Simulation summary

FePt2Ni [P4/mmm], +3% biaxial strain in the (110) plane by MACE-MPA-0 (machine-learned potential) -> E_strain 27.41 meV/atom, avg. in-plane stress (+ = tension) 10.52 GPa
orthorhombic TiNbMo2 [#44], biaxially strained by -1.5% in the (001) plane by DFT (PBE) -> cell volume per atom 16 Å3/atom
WC-type niobium(III) nitride by DFT (PBE) (remark: without LO-TO splitting) -> highest optical phonon frequency at Γ 514 1/cm
orthorhombic WMo [#65], biaxially strained by +1.5% in the (010) plane by DFT-LDA -> wavenumber of the lowest-lying optical phonon at the Brillouin zone centre (negative if imaginary) 128.3 1/cm
tetragonal copper gallium ditelluride [#123] by r2SCAN meta-GGA -> density of states within about 0.2 eV of the Fermi energy 0.456 states/eV per atom, average vF 7.696 10⁵ m/s, energy relative to the I-42d phase 266.1 meV/atom
monoclinic Ge3C [#10], biaxially strained by +1.2% in the (001) plane by r2SCAN meta-GGA -> distance from C to its farthest first-shell neighbor 1.508 Å, out-of-plane strain ε⊥ for the (001) orientation -0.789 %
cubic NiCu2Al [#216], under 6 GPa pressure by PET-MAD-S 1.6 (machine-learned potential) (remark: without LO-TO splitting) -> highest optical phonon frequency at Γ 339 1/cm
cubic red copper oxide [#224], uniaxial strain ∥ [111]: +1.5% by DFT (PBEsol) -> E_strain 0.129 meV/atom, uniaxial stress σ (positive in tension) 0.199 GPa
monoclinic Pt4GeSi3 [#6], -3.6% (100) biaxial strain, out-of-plane dimension fixed by DFT (PBEsol) -> density of states within about 0.2 eV of the Fermi energy 0.234 states/eV per atom, E_strain 59.47 meV/atom, avg. in-plane stress (+ = tension) -18.80 GPa
tetragonal Ta2NbCo9 [#123], uniaxial strain ∥ [110]: -1.5% by SevenNet-0 (machine-learned potential) -> cell volume per atom 12 Å3/atom
alpha-cristobalite silicon(IV) oxide, +3% (110) biaxial strain, out-of-plane dimension fixed by non-SCC DFTB (tight binding) -> E_strain 3.364 meV/atom, avg. in-plane stress (+ = tension) 1.324 GPa
orthorhombic Ba4Co6MoO16 [#42] by PBE+U -> formation energy from the elements -2.1 eV per atom
monoclinic FeC2N2O2 [#12] by r2SCAN+rVV10 -> highest spin moment of any atom 3.605 μ_B
trigonal MnNbP2 [#164] by PW91 -> magnetic moment per atom 0.5 μ_B/atom
trigonal Pb6SeTe5 [#164] by LAK -> orientationally averaged effective hole mass (harmonic average) 0.145 m_0
In5GaN6 [Pm] by PET-OMat-S (machine-learned potential) -> cell volume per atom 15 Å3/atom